DFT results

According to LDA, cubic BaO3Zr (remark: doubtful) has a hole effective mass (harmonic mean over directions) of 1.176 m_0.
According to LDA+U, Ge3HfO8 (space group C2/m) has a hole effective mass (harmonic mean over directions) of 1.470 m_0.
At the PBE+D3(BJ) level, As2Br2ScV (space group Pm) (remark: doubtful) shows a hole effective mass (harmonic mean over directions) of 2.124 m_0.
According to PBEsol, MgLa2ZrO6 (space group P21/c) (+1.5% uniaxial strain along [100], other dimensions held) (remark: doubtful) has a hole effective mass (harmonic mean over directions) of 1.721 m_0.